Computed values

Task: estimate the optPBE-vdW result for Cu incorporated on the Mn sublattice in GaRh2Mn (Fm-3m, #225) (1 in 8).
Answer: D(E) averaged from about 0.4 eV below to about 0.4 eV above E_F 0.645 states/eV per atom, spin polarization ratio near the Fermi energy 59.86 %, net μ_spin per cell 29.38 μB and maximum spin magnetic moment on a single atom 3.503 μB